DFT results

[PBEsol on HSE06 geometries] alpha-quartz silica, complex formed by a Mg substitutional on Si and interstitial K, charge 0, spin 1/2, about C1 symmetry, nucleus: K with 9 O at 2.43 to 3.07 Å and 1 Mg at 2.78 Å, part of the defect, 4.28 Å from the atom with the most spin (remark: HSE06, which gave the structure, may spread the hole too far; the isotropic part lacks core polarization): ³⁹K isotropic hyperfine parameter a = 2.21 MHz, b for ³⁹K (A∥ = a + 2b) = 0.94 MHz